First-principles data

Compound  System  Method  Remark  Result
amorphous HfO2 (6.7 OH/nm²) after the reaction Mo(CO)6 → Mo(CO)5* + CO  reaction Mo(CO)5* + H2 → Mo(CO)4(H2)* + CO, 1.19 nm² cell, gas at 10 Pa  transition-state theory on rev-vdW-DF2//r2SCAN+rVV10  not checked against measurements; one patch of a glass that a learned potential made  E_a,des of the gaseous product at 250 °C (Arrhenius) 0.24 eV; log10 of the first-order rate constant for desorption of the gaseous product in s⁻¹ at 250 °C 12.1
pristine (100) surface of TiN  reaction ZrCp(NMe2)3 → Zr(C5H5)(NMe2)2* + NMe2* (ZrCp(NMe2)3 = (cyclopentadienyl)tris(dimethylamido)zirconium), 1.16 nm² cell, gas at 10 Pa  transition-state theory on rev-vdW-DF2//r2SCAN+rVV10  this method missed its lab check on sticking probabilities; a higher saddle may lie on the way; a structure isn't fully relaxed; crowded by its periodic images; the product can fall back, so it assumes a further step that takes 1 s  log10(r_net / s⁻¹) per site at 150 °C, competing reactions neglected 2.9; log10(r_net / s⁻¹) per site at 250 °C, competing reactions neglected 3.0; log10(r_net / s⁻¹) per site at 350 °C, competing reactions neglected 0.4; log10(r_net / s⁻¹) per site at 450 °C, competing reactions neglected -2.1
amorphous SiO2 with 4.1 OH per nm²  reaction O-H* + SiH2I2 → O-SiH2I* + HI at a full inhibitor layer of (dimethylamino)trimethylsilane (bound by SiMe3(NMe2) + H* → SiC3H9* + C2H7N; 2.8 per nm²), less one molecule per cell,, 1.45 nm² cell  HSE06-D3(BJ)//r2SCAN+rVV10  not checked against measurements; from a constrained structure, not a true saddle; one patch of a glass that a learned potential made; the slab has a lower form  apparent barrier (transition state vs. separated reactants) 0.24 eV; E_TS − E_IS, with the adsorbed state as initial state (IS) 0.94 eV; E_TS(inhibited) − E_TS(uninhibited), each at its best site 0.15 eV
clean W(110) surface  bis(acetylacetonato)dioxomolybdenum adsorbed on a full inhibitor layer of acetylacetone (enol) (bound by Hacac → C5H7O2* + ½ H2; 2.7 per nm²), 1.48 nm² cell, gas at 10 Pa  transition-state theory on rev-vdW-DF2//r2SCAN+rVV10  not checked against measurements; with estimated vibrations  lg θ_eq for molecular adsorption at 250 °C, with no reactions considered -8.3